Compound	Case	Method	Remark	Result
In-Zn-O in the amorphous phase (In:Zn at. ratio 1:2)	Zn atom (bonded to 4 O; 3.19 Å from the defect) at interstitial H (charge -1; as H on metal; nearest metals Zn at 1.8 Å, In at 1.9 Å, In at 2.3 Å, Zn at 2.8 Å and Zn at 3.2 Å)	r²SCAN	such values missed their lab check; a learned potential made the glass; usually not the lowest form at this charge; includes a lasting rearrangement of the glass	quadrupole coupling C_Q of ⁶⁷Zn 18.5 MHz; field-gradient asymmetry η 0.32
Ga-Zn-O in the amorphous phase (Ga:Zn at. ratio 2:1)	Zn atom (bonded to 4 O; 3.73 Å from the defect) at interstitial H (charge -1; as H on metal; nearest metals Zn at 1.7 Å, Ga at 1.7 Å, Ga at 2.8 Å, Ga at 3.0 Å and Ga at 3.4 Å)	LAK on r2SCAN geometries	such values missed their lab check; a learned potential made the glass; usually not the lowest form at this charge	quadrupole coupling C_Q of ⁶⁷Zn 15.7 MHz
Ga-Zn-O in the amorphous phase (Ga:Zn at. ratio 1:1)	Zn atom (neighbours O at 2.07, 2.10, 2.10 and 2.27 Å; H at 1.66 Å; nearest metal Ga at 3.04 Å; 1.66 Å from the defect) at interstitial H (charge -1; as H on metal; nearest metals Zn at 1.7 Å, Zn at 1.7 Å, Ga at 3.1 Å, Ga at 3.2 Å and Ga at 3.4 Å)	LAK on r2SCAN geometries	such values missed their lab check; a learned potential made the glass; usually not the lowest form at this charge	quadrupole coupling C_Q of ⁶⁷Zn -13.1 MHz; field-gradient asymmetry η 0.39
In-Zn-O in the amorphous phase (In:Zn at. ratio 1:3)	Zn atom (bonded to 4 O; 3.84 Å from the defect) at an O vacancy with one H 3.7 Å away (charge -1; as H on metal; the missing O was bonded to 4 Zn; the metals nearest to the vacant site are Zn at 1.3 Å, Zn at 1.7 Å, Zn at 1.7 Å, Zn at 2.8 Å and In at 3.3 Å)	r²SCAN	such values missed their lab check; a learned potential made the glass; it may ionize in a larger cell; metals trap two of the electrons, and in HSE06 such forms are almost never as stable as charge +1; includes a lasting rearrangement of the glass	quadrupole coupling C_Q of ⁶⁷Zn -23.7 MHz; field-gradient asymmetry η 0.28
Ga-Zn-O in the amorphous phase (Ga:Zn at. ratio 1:5)	Zn atom (bonded to 4 O; 2.31 Å from the defect) at an O vacancy holding two H (charge +2; as one H on metal and a hydroxyl; the missing O was bonded to 4 Zn; nearest metals Zn at 1.9 Å, Zn at 2.0 Å, Zn at 2.4 Å, Zn at 2.7 Å and Zn at 3.5 Å)	LAK on r2SCAN geometries	such values missed their lab check; a learned potential made the glass	quadrupole coupling C_Q of ⁶⁷Zn 15.3 MHz
Ga-Zn-O in the amorphous phase (Ga:Zn at. ratio 1:2)	Zn atom (bonded to 4 O at 1.92 to 2.05 Å) (the lower in coupling of 2 such), pristine structure from quench run 5	LAK on r2SCAN geometries	such values missed their lab check; a learned potential made the glass; the sign means little, as η is near 1	quadrupole coupling C_Q of ⁶⁷Zn -22.5 MHz
amorphous mixed oxide of indium, gallium and zinc in the atomic proportions 5:1:6	Zn atom (bonded to 4 O; 3.73 Å from the defect) at interstitial H (charge -1; as H on metal; nearest metals Zn at 1.6 Å, Zn at 1.9 Å, In at 2.0 Å, Zn at 2.2 Å and In at 3.4 Å)	r²SCAN	such values missed their lab check; a learned potential made the glass; usually not the lowest form at this charge	quadrupole coupling C_Q of ⁶⁷Zn 15.1 MHz; field-gradient asymmetry η 0.58
amorphous In-Zn oxide (In:Zn = 1:5)	Zn atom (bonded to 4 O at 1.92 to 2.11 Å), defect-free, quenched sample 5	r2SCAN with semicore states	such values missed their lab check; a learned potential made the glass	quadrupole coupling C_Q of ⁶⁷Zn -24.9 MHz